Simulation summary

When Bi2Nb3Te5 in R3m is calculated with r2SCAN+rVV10, the phonon thermal conductivity κph in the direction where it is highest, from the Boltzmann equation with r2SCAN at 300 K is 6.75 W m⁻¹ K⁻¹.

When (SF3)(BF4) in R3 is calculated with HSE06, the calculated minimum vertical gap between the valence and conduction bands is 7.59 eV.

When a (11-20)-oriented surface of Mn6WO12 in R-3 is calculated with r2SCAN, the γ_surf is 0.57 J/m2.

When Cu3TaTe3Se in R3m (temperature: 600, bands: hse06, carriers: electrons, doping: 19) is calculated with AMSET without the carriers' screening of phonons (r2SCAN's bands fitted to HSE06's, with spin-orbit coupling), the S (AMSET, ne = 10¹⁹ cm⁻³, T = 600 K) is -520 μV/K, the (S²σ)_max (n-type, T = 600 K, AMSET) is 29.8 μW/(cm K²), the n-type PF_max at 600 K (AMSET, best axis) is 30.5 μW/(cm K²), the AMSET n-type PF_best/PF_worst at 600 K and the optimal doping for the best axis is 1.0 and the peak n-type ZT at 600 K with an assumed lattice thermal conductivity is 1.19.

We ran HSE06 on NbF4 in I4/mmm and found that its calculated E_gap is 2.55 eV.

When LuMo2O6 in Pna2_1 is calculated with r2SCAN+U, the magnetization M is 0.33 μ_B/atom.

We ran r2SCAN on NdCrOSeS in C2/m (remark: 4f moments left out; the magnetic order is undecided) and found that its maximum local moment m_max is 2.81 μ_B, its magnetization is 0.40 T and its energy gain of the FM state over the most stable alternative spin configuration is 0.0 meV per magnetic atom.

When BaS8 in C2 is calculated with r2SCAN, from the elastic constants, the polycrystalline P-wave velocity VP is 3.05 km/s, the shear-wave speed in the polycrystal is 1.66 km/s and the Debye temperature θD calculated from elastic constants is 177 K.

We ran the Bethe-Salpeter equation for an X-ray absorption spectrum (on r2SCAN's bands) on SO2 in Imm2 and found that its BSE absorption cross-section at the first O K-edge peak is 3.03 Mb.

We ran PBEsol on a (112)-oriented surface of V2H in C222 and found that its γ_surf is 2.58 J/m2.

When LaCuO3 in P2_1/c is calculated with r2SCAN+U, the modulus of rigidity (G) is 23 GPa and the tensile modulus is 64 GPa.

When BaOsIrP2 in I-4m2 is calculated with Meep, on r2SCAN, the wire-grid polarizer extinction ratio at 248 nm is 32.8 dB and the WGP transmittance at 248 nm is 45 %.